Simulation summary

r2SCAN predicts that the (10-10) surface of MgCd2Se3 (space group P-3m1) (10.3 Å film) has an E_vac − E_CBM of 4.44 eV.

r²SCAN+rVV10 predicts that the BaCoTe2O8(100) surface (space group C2/m, No. 12) (d_slab = 8.5 Å) has an E_vac − E_CBM of 5.04 eV.

HISS gives a 2D slab of AuAsTe (space group Pca2_1, No. 29) (2 monolayers) an E_vac − E_CBM of 4.15 eV.

HSE06 gives the (010) surface of Na2TlAs (space group P21/m) (9.1 Å film) an E_vac − E_CBM of 2.78 eV.

BEEF-vdW predicts that the (100) surface of Li3ClI2 (space group Imm2) (8.6 Å film) has an E_vac − E_CBM of 2.35 eV.

rev-vdW-DF2 gives a 2D slab of Sb2SSe2 (space group R-3m, No. 166) (2 monolayers) an E_vac − E_CBM of 5.15 eV.

TM gives the Sc6TeO12(11-20) surface (space group R-3, No. 148) (d_slab = 9.2 Å) (remark: doubtful: the result may have an error that comes from the set-up or the analysis) an E_vac − E_CBM of 3.36 eV.

HISS+SOC gives the BaLaAgS3(010) surface (space group P2_1/m, No. 11) (d_slab = 8.5 Å) an E_vac − E_CBM of 2.33 eV.